Q: What does r2SCAN+D4 give for ThPo$_2$Te$_3$ in #63?
A: The cell volume per atom is 39.8 Å³ per atom.